Formula  Symmetry  Functional  Computed largest Eg near the Fermi energy [eV]  Computed highest occupied to lowest unoccupied eigenvalue gap [eV]  experiment
Al2Te3 (aluminum telluride)  Cc  WC  1.525  1.525  Al2Te3 (phase not stated): band gap 2.5 eV